First-principles data

| formula | space group | case | theory | remark | result |
|---|---|---|---|---|---|
| two-atom system of uncharged Y and Re in free space | - | collision treated classically, repulsive wall only, lowest state found, as a function of relative translational energy | scalar-relativistic ωB97M-V | not checked against measurements | σ_m at 100 eV 4.81 Å²; σ_m at 300 eV 3.22 Å²; σ_m at 1000 eV 1.88 Å²; σ_m at 3000 eV 1.04 Å² |
| 4H-SiC | P63mc | interstitial B, net spin 1 μB at charge 0 and 0 μB at charge -1 | HISS | one charge is never the lowest (negative U); such barriers missed their lab check, and real ones can be far lower | classical electron trapping barrier from configuration-coordinate potential energy curves, defect charge 0 before capture 0.00 eV; ΔE_b for e⁻ capture (Marcus), initial charge state 0 0.00 eV; Marcus hole-capture barrier, q = -1 0.68 eV |
| amorphous multicomponent oxide with In, Ga and Zn cations in a mole ratio of 1:3:6 | - | Ga atom (neighbours O at 1.83, 1.87, 1.91 and 1.97 Å; nearest metal Zn at 3.14 Å; 4.42 Å from the defect) at an O vacancy (charge +1; the missing O was bonded to 2 Ga and 1 Zn; nearest metals Ga at 1.7 Å, Ga at 1.7 Å, Zn at 2.0 Å, Zn at 3.1 Å and Zn at 3.5 Å) | HSE06 on r2SCAN geometries | a learned potential made the glass; this form is never the stable one in HSE06 | s-orbital spin population in the atom's PAW sphere 0.008 electrons; p-projected spin density integrated over the atomic PAW sphere 0.007 electrons; n_d↑ − n_d↓ in the atom's PAW sphere 0.001 electrons |
| solid Cu(C11H19O2)(C8H18Si2) (C11H19O2 has SMILES CC(C)CC(=O)C=C([O-])C(C)(C)C, C8H18Si2 has SMILES C[Si](C)(C)C#C[Si](C)(C)C) | - | molecular solid, space group: P21/c, formula units per primitive cell: 4 | r2SCAN+rVV10//rev-vdW-DF2 | the same calculation in rev-vdW-DF2 missed its lab check on differences between like compounds; melting and decomposition are ignored; a very soft mode may overstate the entropy and pressure | common logarithm of the equilibrium vapor pressure in Pa at 25 °C -4.2; common logarithm of the equilibrium vapor pressure in Pa at 75 °C -0.7; common logarithm of the equilibrium vapor pressure in Pa at 125 °C 2.0; common logarithm of the equilibrium vapor pressure in Pa at 175 °C 4.1; T_sub at a vapor pressure of 1 Torr 401 K |
| B2H6 adsorbed on α-quartz SiO2(0001) with 9.7 geminal silanols per nm² | - | coverage 0.70 per nm², intact | r2SCAN+rVV10 | - | Bader charge on the adsorbate (net, positive for electron loss) 0.01 e; adsorption-induced change in vacuum level, ΔE_vac -0.04 eV |
| Ag | Fm-3m | averaged over orientations, single crystal with fully diffuse surfaces | PBEsol + a Boltzmann size-effect model | - | 295 K resistivity of a 5 nm-thick film 8.22 uOhm cm; 295 K resistivity of a 10 nm-thick film 5.23 uOhm cm; 295 K resistivity of a 20 nm-thick film 3.54 uOhm cm; 295 K resistivity of a 50 nm-thick film 2.39 uOhm cm |
| W_ad on free-standing ML 2H-WTe2 | - | - | r2SCAN+rVV10+SOC | the same atoms are lower as another defect; such values missed their lab check | (+1/0) CTL above the VBM -0.08 eV; (+1/0) CTL below the CBM 0.94 eV; vacuum-aligned ε(+1/0) -4.67 eV |
| gaseous HiPr-amd | - | name: N,N'-diisopropylacetamidine | B2GP-PLYP-D3(BJ)//ωB97X-D3(BJ) | - | VIE 8.02 eV; adiabatic ionization energy 7.61 eV |
| gas-phase release of a singly charged chlorine cation from SnCl3I⁺ to form SnCl2I | - | - | ωB97M-V//ωB97X-D3(BJ) | not checked against measurements | reaction energy for dissociation at 0 K 6.64 eV |
| acetone adsorbed on hydroxylated monoclinic HfO2(-111), with 2.3 terminal OH and 2.3 bridging OH per nm² | - | intact molecule, surface coverage 0.76 nm^-2 | RPBE-D3//r2SCAN+rVV10 | not checked against measurements; a bond of the surface opens | E_ad (negative values indicate attraction to the surface) -0.83 eV |
| substitutional Sb at the Σ5(210)[001] symmetric tilt grain boundary in fcc Cu | - | one antimony atom for every 0.14 nm² of grain boundary, elongated normal to it at 0 K with transverse dimensions constrained, 30-site bicrystal of least width 3.6 Å, boundaries separated by 12 Å, strain based on the clean bicrystal's length, positive values tensile | PBEsol | - | normal stress σ at a strain of 0% -11.4 GPa; normal stress σ at a strain of 3% -4.0 GPa; normal stress σ at a strain of 6% 2.1 GPa; normal stress σ at a strain of 9% 6.8 GPa; normal stress σ at a strain of 12% 10.0 GPa; normal stress σ at a strain of 15% 12.4 GPa |
| the reaction MoBr4* → MoBr3* + Br* on Mo(110) precovered with 5.3 Br per nm² | - | 1.12 nm² cell | r2SCAN+rVV10//rev-vdW-DF2 | this method puts whole depositions too far uphill; it may split as it lands; the layer rearranges into a higher form than its reference, and a lower one may exist | Δ_rE for separately adsorbed species -0.47 eV |
| gas-phase dissociative electron attachment e⁻ + V(OiPr)2 → V(OiPr) + OiPr⁻ | - | - | r2SCAN-D4//ωB97X-D3(BJ) | not checked against measurements | thermochemical onset at 0 K 3.03 eV |
| wurtzite AlN | P6_3mc, hexagonal | C in an interstitial position (C(i)), direction-averaged, defect charge -2, carrier-phonon scattering not included | PBEsol (partly with r2SCAN force constants) + T-matrix and Boltzmann transport | the same calculation in r2SCAN missed its lab check on dopants that give free carriers; the defect's scattering is probably a little low; from a small supercell, whose images affect the defect strongly | defect concentration for a 10% reduction in lattice thermal conductivity at 300 K 4.4e+18 cm⁻³; defect concentration for a 50% reduction in lattice thermal conductivity at 300 K 5.8e+19 cm⁻³ |
| the gas-phase reaction Zn(NMe2)2 + H2S → Zn(NMe2)(SH) + HNMe2 | - | - | r2SCAN-D4//PBE0-D3(BJ) | not checked against measurements; the reactants first form a complex; the barrier from the reactants' complex may be much higher | enthalpy of activation at 298 K (one step, relative to separated reactants) -25.4 kJ mol⁻¹ |
| sandwich of non-crystalline Al2O3 between TiN(001) slabs (oxygen content raised by 5.2 atoms per nm²) | - | O atom (bonded to 3 Al at 1.89 to 2.05 Å and 1 Ti at 2.21 Å; 2.3 Å from the defect's centre; 2.1 Å into the amorphous Al2O3 from the electrode's outer plane) at an O vacancy (3.9 Å into the amorphous Al2O3 from the electrode's outer plane) in a stack | LAK ΔSCF on r2SCAN geometries | atoms' shifts narrowly missed their lab check; one small model of the interface; the stack has a lower, rebuilt form | defect-induced shift in the O 1s binding energy of the same atom 0.60 eV |
| rutile SnO2 | P42/mnm | P on Sn's site, charge +1, no free-carrier scattering, averaged over directions | PBEsol (partly with r2SCAN force constants) + T-matrix and Boltzmann transport | the same calculation in r2SCAN missed its lab check on dopants that give free carriers; the defect's scattering is probably a little low | κ_lat(300 K) at a defect concentration of 1×10¹⁷ cm⁻³ 38.4 W/m-K; κ_L at 300 K with 1 × 10¹⁸ defects/cm³ 38.2 W/m-K; lattice thermal conductivity κ_l (300 K, 1e19 defects/cm³) 37.1 W/m-K; κ_latt(300 K) at a defect concentration of 1×10²⁰ cm⁻³ 29.6 W/m-K; lattice thermal conductivity κ_L (300 K, 1e21 defects/cm³) 15.0 W/m-K |
| Ru | P6_3/mmc, hexagonal | N trapped at a vacancy, N at a site neighboring 3 Ru | r2SCAN+rVV10 on rescaled r2SCAN geometries | not checked against measurements | ZPE-uncorrected E_bind(N_i–vacancy) with attraction taken as positive 1.30 eV; vacancy trap binding energy for the nitrogen interstitial (attraction positive, r2SCAN ZPVE included) 1.31 eV |
| gas-phase reaction of RuCl2(CO)2 with H2 giving the oxidative-addition product RuH2Cl2(CO)2 | - | - | ωB97M-V//ωB97X-D3(BJ) | this method missed its lab check on transition metals' reaction enthalpies; a species has a lower, rearranged form | heat of reaction ΔH at 298 K -12.1 kJ mol⁻¹; Gibbs free energy of reaction at 100 °C and 1 bar 32.2 kJ mol⁻¹; Gibbs free energy of reaction at 200 °C and 1 bar 44.2 kJ mol⁻¹; Gibbs free energy of reaction at 300 °C and 1 bar 56.4 kJ mol⁻¹; Gibbs free energy of reaction at 400 °C and 1 bar 68.5 kJ mol⁻¹ |
| O in place of one Si atom 5.1 Å below the Si-terminated C49-TiSi2(021) surface | - | axes a < c < b, O relaxes off the site | rev-vdW-DF2 | the real surface would probably be partly covered by its own adatoms | z(O) − z(top atoms of clean surface) -4.35 Å; off-centre displacement of the oxygen atom 0.98 Å; O–Si NN distance 1.82 Å; O–Ti NN distance 2.05 Å; q_Bader(O) -1.55 e; maximum host-atom displacement 0.28 Å |
| hydrogen interstitial close to the amorphous SiO2/amorphous InGaZnO4 interface | - | 6.0 Å deep in the amorphous SiO2 measured from interface #2, number of bonds: 1 to O for charge +1 e, 1 to Si for charge -1 e | HSE06 | one site in one model; one charge is only metastable; its depth differs with its charge; this method missed its lab check; includes rebonding | ΔQ between the relaxed geometries of charge states +1 and -1 13.9 amu^½ Å |
| low-density non-crystalline InGaZnO4 (mass density 4.75 g/cm³) | - | In atom (neighbours O at 2.06, 2.08 and 2.14 Å; H at 1.71 Å; nearest metal Zn at 3.16 Å; 1.71 Å from the defect) at interstitial H (charge -1; as H on metal; nearest metals In at 1.7 Å, Zn at 2.8 Å, Ga at 3.6 Å and Ga at 3.8 Å) | LAK ΔSCF on r2SCAN geometries | not checked against measurements; a learned potential made the glass; usually not the lowest form at this charge; without the cell's charged background, about 0.2 eV higher per unit of positive charge | core-electron binding energy shift ΔCEBE of In 3d from the In mean in the defect-free film -0.30 eV |
| 6.25 cat.% Si-doped tetragonal HfO2 (P42/nmc), dopants filling adjacent cation planes in turn normal to the polar-phase b axis | - | relaxed lattice, Hf30Si2O64 simulation cell | PBEsol | not checked against measurements | shortest axis of the pseudocubic unit cell 5.030 Å; b_pc (a_pc ≤ b_pc ≤ c_pc) 5.033 Å; max(a_pc, b_pc, c_pc) 5.134 Å |
| reaction Rh(EtCp)(chd)* → Rh(chd)* + (EtCp)* on Rh(111) | - | chd: 1,3-cyclohexadiene | RPBE//rev-vdW-DF2 | the path may rise further; only an estimate, as no saddle converged; the reactant is unbound in this method, so this means little | activation barrier relative to the adsorbed reactant 0.64 eV |
| isolated Re atom on a suspended pristine 1H-WS2 monolayer | - | at the energy maximum along the penetration reaction coordinate | r2SCAN+rVV10 | - | E_def of the sheet 8.14 eV |
| neutral Al atom interacting with a second neutral Al atom in vacuum | - | head-on impact, CM-frame energies, lowest electronic state obtained | scalar-relativistic r2SCAN | not checked against measurements | turning-point distance for a collision energy of 1000 eV 0.3669 Å; turning-point distance for a collision energy of 3000 eV 0.2256 Å |
| MgCl2(10-14) surface | - | reaction MgBr* + Cl* → Mg vacancy + MgClBr(g) at a top Mg atom (originally bonded to 5 Cl), lateral cell area of 1.56 nm² | r2SCAN+rVV10 | not checked against measurements | desorption energy of the volatile etch product 3.31 eV |
| the gas-phase reaction Hf(CH3O)(MeCp)2(CH3) + SiH3NHSiH3 → Hf(N(SiH3)2)(CH3O)(MeCp)(CH3) + MeCpH | - | second reactant: a molecular model of an imide bridge; surface modeled: silicon nitride; MeCpH: 1-methylcyclopentadiene | ωB97M-V//ωB97X-D3(BJ) | not checked against measurements | heat of reaction ΔH at 298 K 43.3 kJ mol⁻¹; Gibbs free energy of reaction at 100 °C and 1 bar 33.3 kJ mol⁻¹; Gibbs free energy of reaction at 200 °C and 1 bar 31.0 kJ mol⁻¹; Gibbs free energy of reaction at 300 °C and 1 bar 28.7 kJ mol⁻¹; Gibbs free energy of reaction at 400 °C and 1 bar 26.5 kJ mol⁻¹ |
| germanium dangling bond back-bonded to three oxygen atoms near the interface of GeO2 with Ge(001) | - | 3.7 Å into the amorphous GeO2 from interface 2, total charge 0, reaction: Ge-H + H2O → Ge-OH + H2 | RPBE | one path at one site in one model; not checked against measurements | forward activation energy 2.60 eV |
| gas-phase reaction Ba(dmap)2 + H2O → Ba(OH)(dmap) + Hdmap | - | dmap: 1-dimethylamino-2-propoxo | ωB97M(2)//PBE0-D3(BJ) | not checked against measurements | heat of reaction at 298 K (ΔH, negative if exothermic) 42.1 kJ mol⁻¹ |
| CH3CHC(ads) → CH2CHC(ads) + H(ads) on NiSi(111) with mixed Ni/Si termination | - | - | optB88-vdW//rev-vdW-DF2 | the same calculation in rev-vdW-DF2 missed its lab check | activation barrier relative to the adsorbed reactant 1.23 eV |
| gas-phase dissociation nBuNH2⁺ → NH2CH2CH2⁺ (rearranged) + C2H5 | - | parent molecule: butylamine | ωB97M-V//ωB97X-D3(BJ) | not checked against measurements | reaction energy for dissociation at 0 K 0.35 eV |